First-principles data

With r²SCAN+U+rVV10, we obtain for CoNiCl$_4$ (space group Imma) a net spin moment of 0.83 Bohr magnetons per atom.
Calculations on Al$_5$MoTi$_4$ (space group C2/m) with r²SCAN yield a net spin moment of 0.00 Bohr magnetons per atom.
With r²SCAN+U, we obtain for Sr3TiVO7 (space group I4mm) a net spin moment of 0.00 Bohr magnetons per atom.
Calculations on AlTlLiF$_5$ (space group Cc) with r²SCAN yield a net spin moment of 0.00 Bohr magnetons per atom.
With r²SCAN, we obtain for RuFe$_2$Ta (space group F-43m) a net spin moment of 1.24 Bohr magnetons per atom.
Calculations on CrNaGe$_2$S$_6$ (space group C2/c) with GGA-PBE yield a net spin moment of 0.00 Bohr magnetons per atom.
Calculations on SnRh$_2$LaSi (space group P4/nmm) with r²SCAN yield a net spin moment of 0.00 Bohr magnetons per atom.
Calculations on Na2Ge3P3 (space group C2/m) with r²SCAN yield a net spin moment of 0.00 Bohr magnetons per atom.
With r²SCAN+rVV10, we obtain for EuCsF$_3$ (space group Pm-3m) (remark: the magnetic order is undecided) a net spin moment of 1.40 Bohr magnetons per atom.
Calculations on CoB$_2$ (cobalt diboride) (space group Pnma) with r²SCAN yield a net spin moment of 0.29 Bohr magnetons per atom.
Calculations on Re$_8$Cu$_3$Li$_5$O$_{32}$ (space group P3) with r²SCAN yield a net spin moment of 0.00 Bohr magnetons per atom.
Calculations on SiH$_2$F$_2$ (space group P4$_1$2$_1$2) with r²SCAN+D4 yield a net spin moment of 0.00 Bohr magnetons per atom.
With r²SCAN, we obtain for Ag$_4$SiO$_4$ (silver orthosilicate) (space group I-4m2) a net spin moment of 0.00 Bohr magnetons per atom.
Calculations on VNaH$_4$ (space group P4/nmm) with r²SCAN yield a net spin moment of 0.00 Bohr magnetons per atom.
Calculations on NaAg(NO$_2$)$_2$ (silver sodium nitrite) (space group Fdd2) with r²SCAN yield a net spin moment of 0.00 Bohr magnetons per atom.
With r²SCAN+rVV10, we obtain for Ge$_2$H$_2$O$_3$ (space group Fd-3m) a net spin moment of 0.00 Bohr magnetons per atom.